DFT results

- SrCuScTe2Se [Cmcm]: r²SCAN+rVV10 vibrational free energy (50 K) 22 meV/atom, vibrational free energy (100 K) 16 meV/atom, vibrational free energy (200 K) -9 meV/atom, vibrational free energy (298 K) -46 meV/atom, vibrational free energy (600 K) -202 meV/atom, vibrational free energy (1000 K) -470 meV/atom
- AlCa2O6Ru [C2/m, no. 12]: DFT (r2SCAN) (remark: has imaginary modes) most imaginary phonon frequency -109 cm-1, highest phonon frequency 816 cm-1
- pyrite-type GeN2 [Pa-3]: DFT (r2SCAN) electronic permittivity 6.70, ionic permittivity 8.06, refractive index 2.59, birefringence 0.000, reflectance below the gap 0.196, electronic polarisability 4.00 Å³ per formula unit
- Zr3N4 [Fd-3m], holes: r²SCAN+SOC (remark: The undoped crystal's own electrons and holes change the coefficient by 10 μV/K or more up to 10¹⁸ per cm³ at 900 K, and the second set's often at heavier doping and lower temperature too. Those values hang on the gap, and on giving electrons and holes the same relaxation time. r2SCAN usually makes a gap too narrow. HSE06 gives these bands a gap of 1.59 eV) Seebeck coefficient at 900 K (doping 1e+18 per cm³) 395 μV/K, Seebeck coefficient at 900 K (doping 1e+19 per cm³) 570 μV/K, Seebeck coefficient at 900 K (doping 1e+20 per cm³) 380 μV/K, Seebeck coefficient at 900 K (doping 1e+21 per cm³) 192 μV/K